Simulation summary

compound & space group & method & energy of mixing from BaMgS2 and BaMgSe2 in the Pmmn structure [meV/atom] \\
\hline
BaMgSeS & Pmm2 & DFT-LDA & 15.47 \\